DFT results

wurtzite GaN (P63mc), Fe on Ga's site next to a vacancy of Ga, charge -3, spin 5/2, about C1 symmetry, nucleus: Ga with 4 N at 1.92 to 1.96 Å, 3.2 Å from the atom with the most spin, the lower in isotropic coupling's size of 2 such | PBEsol on HSE06 geometries (remark: the isotropic part lacks core polarization) | isotropic ⁶⁹Ga hyperfine coupling a: 9.93 MHz | axial ⁶⁹Ga hyperfine coupling b (A∥ = a + 2b): 1.09 MHz